Simulation summary

DFT (PBEsol) gives the Ag₂CuSn (010) surface in P2₁/m, #11 (t_film = 6.9 Å) a DOS within ~0.2 eV of E_F of 0.318 states/eV per atom.